| formula | space group | case | method | result |
|---|---|---|---|---|
| TiRbCs$_{2}$F$_{6}$ | No. 87 | - | r²SCAN | lattice constant a 6.538 Å; lattice constant c 9.358 Å |
| TiNiCuAl | Imm2 | - | r²SCAN | lattice constant a 4.179 Å; lattice constant b 4.179 Å; lattice constant c 5.906 Å; density 6.346 g/cm³; mean distance to the nearest neighbour 2.558 Å; mean distance from Ti to its 8 nearest neighbours 2.559 Å |
| Ti5Ru6Zn | C2/m | - | PBEsol | lattice constant a 7.451 Å; lattice constant b 12.80 Å; lattice constant c 4.290 Å |
| La4AuBr5 | C2/m | Te substituting for Br (site 2 of 3), 1 in 15 | r²SCAN | lattice constant a 19.42 Å; lattice constant b 4.363 Å; lattice constant c 8.833 Å; mean distance from the doped site to its 3 nearest neighbours 3.147 Å; change in volume per atom 2.777 % |